DFT results

Compound	Symmetry	System	Functional	Result
SnZnSb$_2$	-	(001)-oriented slab, thickness of about 14 Å, with substitution of the outermost Sb by As	PBEsol	average nearest-neighbor distance 2.787 Å; geometric thickness (center to center of the outermost atoms) 12.87 Å; nearest-neighbour distance from a substitution site to the rest of the slab 2.649 Å
TaAgCu$_2$Se$_4$	P$\bar{4}$2m	-	PBEsol	lattice parameter a 5.652 Å; c 6.009 Å
dhcp Pd	-	neutral vacancy (site 1 of 2), 36 atoms/cell	r2SCAN	average outward breathing displacement of the defect's nearest neighbours -0.046 Å; maximum change in position of a host atom 0.051 Å
In$_2$AgKSe$_2$	P$\bar{3}$m1	-	SevenNet-0 (machine-learned potential)	single-crystal elastic constant C44 11.84 GPa